Compound  Symmetry  System  Theory  Remark  Isotropic ¹⁹⁷Au hyperfine coupling a [MHz]  Axial ¹⁹⁷Au hyperfine coupling b (A∥ = a + 2b) [MHz]
Si-I  -  (Au_Si–O_i) defect complex, charge 0, spin 1/2, about Cs symmetry, nucleus: Au with 4 Si at 2.37 to 2.43 Å, part of the defect, 2.42 Å from the atom with the most spin  PBEsol on HSE06 geometries  transition-metal guests' couplings missed their lab check  -20.1  15.5
β-Si3N4  #176  Au_Si, charge -2, spin 1/2, about C1 symmetry, nucleus: Au with 4 N at 2.04 to 2.16 Å, part of the defect and with the most spin  PBEsol on HSE06 geometries  transition-metal guests' couplings missed their lab check; the orbital term is left out, and may be large  -16.0  20.8